When HfCl4 adsorbed on a full inhibitor layer of 2,2,6,6-tetramethyl-3,5-heptanedione (enol) (bound by Hthd + OH* → C11H19O2* + H2O; 1.4 per nm²) on amorphous SiO$_2$ film surface with an areal OH density of 4.1/nm² (surface cell area 1.45 nm², p = 10 Pa) is calculated with transition-state theory on optB88-vdW//r2SCAN+rVV10 (remark: not checked against measurements; one patch of a glass that a learned potential made; the reference layer relaxed to a lower form; the slab has a lower form; with estimated vibrations), the log10 of the fractional coverage of physisorbed or chemisorbed intact molecules in equilibrium with the gas at 250 °C, not counting reactions is -3.6. We ran transition-state theory on rev-vdW-DF2//r2SCAN+rVV10 on dicarbonyl(cyclopentadienyl)cobalt adsorbed on a full inhibitor layer of aniline (bound by aniline → C6H6N* + ½ H2; 1.9 per nm²) on clean Ru(0001) (surface cell area 1.57 nm², p = 10 Pa) (remark: not checked against measurements; with estimated vibrations) and found that its log10 of the fractional coverage of physisorbed or chemisorbed intact molecules in equilibrium with the gas at 250 °C, not counting reactions is 0.0. We ran transition-state theory on optB88-vdW//r2SCAN+rVV10 on acetone adsorbed on bare TiN(100) (1.16 nm² cell, gas at 10 Pa) (remark: not checked against measurements) and found that its log10 of the fractional coverage of physisorbed or chemisorbed intact molecules in equilibrium with the gas at 250 °C, not counting reactions is -3.8. We ran transition-state theory on r2SCAN+rVV10 on tricarbonyl(cycloheptatriene)molybdenum adsorbed on a full inhibitor layer of acetic acid (bound by AcOH → C2H3O2* + ½ H2; 7.4 per nm²) on clean W(110) (surface cell area 1.48 nm², p = 10 Pa) (remark: not checked against measurements; with estimated vibrations) and found that its log10 of the fractional coverage of physisorbed or chemisorbed intact molecules in equilibrium with the gas at 250 °C, not counting reactions is -8.4. We ran transition-state theory on r2SCAN+rVV10 on ZrCl4 adsorbed on amorphous Si$_3$N$_4$ surface with 4.3 NH$_2$ nm⁻² and 4.3 NH nm⁻² (surface cell area 1.16 nm², p = 10 Pa) (remark: not checked against measurements; one patch of a glass that a learned potential made; the slab has a lower form) and found that its log10 of the fractional coverage of physisorbed or chemisorbed intact molecules in equilibrium with the gas at 250 °C, not counting reactions is 0.0. When MoO2Cl2 adsorbed on a full inhibitor layer of (diethylamino)trimethylsilane (bound by SiMe3(NEt2) + H* → SiC3H9* + C4H11N; 2.7 per nm²), less one molecule per cell, on amorphous Al$_2$O$_3$ film surface with an areal OH density of 7.2/nm² (surface cell area 1.11 nm², p = 10 Pa) is calculated with transition-state theory on rev-vdW-DF2//r2SCAN+rVV10 (remark: not checked against measurements; one patch of a glass that a learned potential made; the slab has a lower form; with estimated vibrations), the log10 of the fractional coverage of physisorbed or chemisorbed intact molecules in equilibrium with the gas at 400 °C, not counting reactions is -6.6.